[DD-RSH-CAM] AlSb, Ag at an interstitial site (Ag_i) (remark: the guest may have taken a host atom's site): distance from the Ag atom to its nearest neighbour, Al (charge -1) = 2.54 Å